DFT results

Within r2SCAN, TiW6Re3 (P4/nmm) is found to have a density of 18.32 g/cc, a decomposition energy ΔEd (compound minus competing phases) of 15 meV atom⁻¹, a cohesive energy of 7.66 eV/atom and a N(EF) of 0.36 per eV per atom.

Ag6Cd3Sb4Se9S3 (R3) was studied in HSE06, where its calculated band gap Eg equals 1.53 eV.

Within r²SCAN0, Cs2Hf3O6(O2) (P21/m) is found to have a calculated band gap Eg of 3.43 eV.

Sc6TeO12 (R-3) was studied in r2SCAN, where its density equals 3.50 g/cc and its cohesive energy equals 6.17 eV/atom.